DFT results

hybrid DFT (HSE06) gives near-interfacial V_O defect containing 2 added H atoms, a-Al2O3 on a-InGaZnO4 (z = 1.5 Å into amorphous InGaZnO4, with z = 0 at interface 1) (remark: one site in one model; the glass itself may hold the carrier; the passivant doesn't stay bonded at the defect; includes a wider rearrangement of the stack; this method missed its lab check) a transition level above valence band of amorphous InGaZnO4 (+4/+2) of 2.52 eV.
hybrid DFT (HSE06) predicts that defect complex of an oxygen vacancy and an added sulfur atom near the a-SiO2/a-InGaZnO4 heterointerface (model 2) (z = 1.7 Å into amorphous SiO2, with z = 0 at interface 1) (remark: one site in one model; this method missed its lab check) has a transition level above valence band of amorphous InGaZnO4 (+2/0) of 1.47 eV.